DFT results

At the rVV10 level, WHfS₂Te₂ [No. 156] shows a N(E) within ~0.2 eV of E_F of 0.439 states/eV per atom.
According to LDA, BaPbZrNbO₆ [No. 25] has a N(E) within ~0.2 eV of E_F of 0.290 states/eV per atom.